First-principles data

Crystal	Symmetry	Theory	Result
CsTlAg2Cl4	I222	r2SCAN+rVV10	normalized first moment of the occupied Ag 4d projected density of states about the VBM -2.74 eV; 3p-projected electron count per Cl site in the occupied bands 5.6; normalized first moment of the occupied Cl 3p projected density of states about the VBM -2.64 eV
tetragonal CsPb2Br5	-	r2SCAN+rVV10	normalized first moment of the occupied Br 4p projected density of states about the VBM -1.27 eV